[MACE-MPA-0 (machine-learned potential)] W2RuAl5 (space group P4/mmm), +3.38% shear strain between [100] and [001]: shear stress = 2.671 GPa
[MACE-MPA-0 (machine-learned potential)] tetragonal Sr3HfTi2O9 (space group P4/mmm), strained +2.25% in shear between [100] and [001]: shear stress = 2.147 GPa
[GFN1-xTB (tight binding)] tetragonal HfTi3O8 (space group P-4m2), strained +2.25% in shear between [110] and [001]: shear stress = 1.355 GPa
[LDA] Cu2InGaSe4 (space group I-4), +4.5% shear strain between [001] and [100]: shear stress = 1.728 GPa
[PBEsol] cuprite (Cu2O), strained +6.75% in shear between [001] and [110] (remark: doubtful): shear stress = 0.296 GPa